r²SCAN gives indium oxide (In₃O₄) (Fd-3m) a ΔE_f of -1.65 eV atom⁻¹. r²SCAN predicts that the (111) surface of δ-NiIn (Pm-3m) (no spin) has an electron work function of 4.46 eV. r2SCAN+rVV10 gives CaHgSn2P2 (P-3m1) a G of 23 GPa and a Young's modulus of 58 GPa. HSE predicts that ordered In₀.₈₇₅Al₀.₁₂₅Sb (F-43m) has a theoretical band gap E_g of 0.59 eV. r²SCAN predicts that barium gallium thorium nitride (BaGaTh₆N₄) (P4/mmm) has a net magnetization of 0.00 μ_B/atom. r²SCAN predicts that the (001) surface of KCu5Si3 (Cmcm) has an electron work function of 2.40 eV. r²SCAN gives Tm2BeO4 (Pnma) a bulk modulus of 132 GPa. r2SCAN+rVV10 predicts that the Ni-Pt-Ag compound NiPt₂Ag₂ (R-3m) (remark: the magnetic order is undecided) has a largest local moment of 1.11 μB, a μ_0M of 0.00 T, an absolute value of the spin polarization at E_F of 0.00 % and a magnetic energy difference ΔE = E_other − E_FM (lowest-energy other order) of -3 meV per magnetic atom. r2SCAN+U predicts that nickel manganese oxide (Ni₈MnO₉) (P-31m) has a calculated density of 6.61 g/cm³ and a formation energy ΔE_cp relative to the most competing phases of 6 meV per atom. r2SCAN+U gives Ti₉GeO₂₀(121) surface (I-4) (on: cation) an E_ad of H₂O on a metal(loid) cation of -0.97 eV, an E_ad of NH₃ on a metal(loid) cation of -1.24 eV and an E_ads(H₂O) − E_ads(NH₃) on a metal or metalloid ion of 0.27 eV. r2SCAN+rVV10 predicts that NaZn₅S₅I (Pca2₁) has a calculated density of 4.04 g/cm³, a formation energy ΔE_cp relative to the most competing phases of 37 meV per atom and a cohesive energy of the solid of 3.21 eV atom⁻¹. r²SCAN predicts that the Ta-W-Mo-Re compound TaWMoRe (F-43m) has a ΔE_f of -0.12 eV atom⁻¹.